DFT results

At the scalar-relativistic r2SCAN level, an isolated neutral Br–Y atom pair (lowest electronic state found, relative to the separate atoms) (remark: not checked against measurements) shows an interaction energy at a separation of 2.2 Å of -3.537 eV.

According to scalar-relativistic MP2, an isolated pair of neutral Al and Ni atoms (lowest electronic state found, relative to the separate atoms) (remark: not checked against measurements) has an interaction energy at a separation of 1.2 Å of 17.14 eV.

At the scalar-relativistic LDA level, an isolated neutral Hf–W atom pair (lowest electronic state found, relative to the separate atoms) (remark: not checked against measurements) shows an interaction energy at a separation of 0.4 Å of 10102.7 eV, an interaction energy at a separation of 0.45 Å of 7037.1 eV, an interaction energy at a separation of 0.5 Å of 4948.0 eV, an interaction energy at a separation of 0.6 Å of 2509.9 eV, an interaction energy at a separation of 0.7 Å of 1338.4 eV and an interaction energy at a separation of 0.8 Å of 749.3 eV.

According to scalar-relativistic CCSD(T), an isolated pair of neutral Fe and Cu atoms (lowest electronic state found, relative to the separate atoms) (remark: not checked against measurements; less sure, as one determinant describes the pair poorly) has an interaction energy at a separation of 1 Å of 77.90 eV.

According to scalar-relativistic MP2, an isolated neutral Cs–Au atom pair (lowest electronic state found, relative to the separate atoms) (remark: not checked against measurements; less sure, as one determinant describes the pair poorly) has an interaction energy at a separation of 0.8 Å of 912.5 eV.

According to scalar-relativistic CCSD(T), an isolated pair of neutral Zr and Os atoms (lowest electronic state found, relative to the separate atoms) (remark: not checked against measurements; lacks spin-orbit coupling, which matters here) has an interaction energy at a separation of 1.1 Å of 133.3 eV, an interaction energy at a separation of 1.2 Å of 78.71 eV, an interaction energy at a separation of 1.6 Å of 3.222 eV, an interaction energy at a separation of 1.8 Å of -3.927 eV and an interaction energy at a separation of 2 Å of -5.730 eV.

According to scalar-relativistic LDA, an isolated neutral Y–Hf atom pair (lowest electronic state found, relative to the separate atoms) (remark: not checked against measurements) has an interaction energy at a separation of 0.8 Å of 569.2 eV, an interaction energy at a separation of 0.9 Å of 348.2 eV and an interaction energy at a separation of 1 Å of 216.2 eV.

At the scalar-relativistic ωB97M-V level, an isolated neutral Rb–In atom pair (lowest electronic state found, relative to the separate atoms) (remark: not checked against measurements) shows an interaction energy at a separation of 0.7 Å of 917.6 eV, an interaction energy at a separation of 0.8 Å of 559.0 eV, an interaction energy at a separation of 0.9 Å of 343.8 eV, an interaction energy at a separation of 1 Å of 218.4 eV, an interaction energy at a separation of 1.1 Å of 143.6 eV and an interaction energy at a separation of 1.2 Å of 97.11 eV.

According to scalar-relativistic MP2, an isolated pair of neutral Mn and Hg atoms (lowest electronic state found, relative to the separate atoms) (remark: not checked against measurements) has an interaction energy at a separation of 2 Å of 3.805 eV, an interaction energy at a separation of 2.2 Å of 1.727 eV, an interaction energy at a separation of 2.4 Å of 0.746 eV, an interaction energy at a separation of 2.6 Å of 0.297 eV and an interaction energy at a separation of 2.8 Å of 0.208 eV.

At the scalar-relativistic LDA level, an isolated pair of neutral Sr and Ta atoms (lowest electronic state found, relative to the separate atoms) (remark: not checked against measurements; lacks spin-orbit coupling, which matters here) shows an interaction energy at a separation of 1.8 Å of 5.774 eV, an interaction energy at a separation of 2 Å of 1.668 eV, an interaction energy at a separation of 2.2 Å of -0.052 eV, an interaction energy at a separation of 2.4 Å of -0.888 eV and an interaction energy at a separation of 2.6 Å of -1.217 eV.

According to scalar-relativistic LDA, an isolated neutral O–Te atom pair (lowest electronic state found, relative to the separate atoms) (remark: not checked against measurements) has an interaction energy at a separation of 0.2 Å of 7686.1 eV, an interaction energy at a separation of 0.25 Å of 4735.6 eV, an interaction energy at a separation of 0.3 Å of 3112.0 eV, an interaction energy at a separation of 0.35 Å of 2164.3 eV, an interaction energy at a separation of 0.4 Å of 1561.2 eV and an interaction energy at a separation of 0.45 Å of 1140.7 eV.

At the scalar-relativistic r2SCAN level, an isolated neutral Fe–Pd atom pair (lowest electronic state found, relative to the separate atoms) (remark: not checked against measurements) shows an interaction energy at a separation of 1.3 Å of 27.18 eV, an interaction energy at a separation of 1.4 Å of 16.02 eV, an interaction energy at a separation of 1.5 Å of 8.873 eV, an interaction energy at a separation of 1.6 Å of 4.252 eV, an interaction energy at a separation of 1.8 Å of -0.549 eV and an interaction energy at a separation of 2 Å of -2.241 eV.